Calculated properties

| crystal | symmetry | system | method | remark | result | experiment |
|---|---|---|---|---|---|---|
| CuInOS | #25 | - | PBE | - | crystal density 5.284 g/cc; mean NN distance 2.175 Å; lattice parameter a 3.719 Å; b-axis lattice constant 3.824 Å; lattice parameter c 5.003 Å; mean distance between the copper site and the 2 closest atoms 2.197 Å | - |
| titanium monoantimonide (TiSb) | #194 | - | PBE | - | crystal density 6.452 g/cc; mean NN distance 2.774 Å; lattice parameter a 3.973 Å; lattice parameter c 12.77 Å; mean distance between the antimony site and the 6 closest atoms 2.796 Å | - |
| cubic perovskite monostrontium ruthenate | - | - | PBEsol | - | crystal density 6.569 g/cc; mean NN distance 2.118 Å; lattice parameter a 3.911 Å; mean distance between the ruthenium site and the 6 closest atoms 1.956 Å | SrRuO3 (orthorhombic, Pnma): density = 6.484 g/cm³ |
| elemental selenium (Se) | #12 | - | PBE+D3(BJ) | - | crystal density 5.943 g/cc; mean NN distance 2.667 Å; lattice parameter a 6.741 Å; b-axis lattice constant 3.804 Å; lattice parameter c 5.165 Å; β (conventional cell) 91.26 deg | Se (metallic, P3121): density = 4.79 g/cm³ (298 K) |
| PbSi3C3Sn | #156 | -3% axial strain in the [11-20] direction | rev-vdW-DF2 | doubtful: the cells may differ in a second way, such as a distortion that only some of them made, so their differences needn't come from the stated change | crystal density 6.089 g/cc; average strain perpendicular to the loading direction 0.424 % | - |
| hafnium silicon selenide (HfSiSe) | #129 | - | PBEsol | - | crystal density 8.994 g/cc; mean NN distance 2.659 Å; lattice parameter a 3.574 Å; lattice parameter c 8.256 Å; mean distance between the selenium site and the 5 closest atoms 2.783 Å | density = 8.65 g/cm³ (tetragonal, X-ray density), a = 3.63, c = 8.32 Å (tetragonal) |
| GeTiO4 | F-43m | - | PBEsol | - | crystal density 2.224 g/cc; lattice parameter a 8.198 Å; mean distance between the titanium site and the 4 closest atoms 1.796 Å | - |
| Au2PdInSn4 | #10 | - | r2SCAN | - | crystal density 9.547 g/cc; mean NN distance 2.758 Å; lattice parameter a 5.587 Å; b-axis lattice constant 4.359 Å; lattice parameter c 7.793 Å; β (conventional cell) 92.51 deg | - |